GGA-PBEsol predicts that SnGe2Si3N8 in C2/m (+2.4% uniaxial strain along [100]) (remark: doubtful) has a static dielectric constant ε_0 of 16.5.
GGA-PBEsol gives xenotime-type LuPO4 a static dielectric constant ε_0 of 9.0.
GGA-PBEsol predicts that Mg2ZnO3 in P-3m1 ((0001) plane strained biaxially by -1.6%) has a static dielectric constant ε_0 of 12.9.
GGA-PBEsol predicts that Ga2Al2P3As in Amm2 has a static dielectric constant ε_0 of 12.0.